DFT results

aqueous [WO(O2)3]²⁻, roughly pentagonal bipyramidal, singlet, ligand bound by 6 O; ligand, in any protonation state: peroxide; ωB97M-V/SMD//B3LYP-D4 with no outer waters; lowest Wiberg bond order from W to the ligand's O 0.50; highest Wiberg bond order from W to the ligand's O 0.69; W–O(oxo) WBI 1.60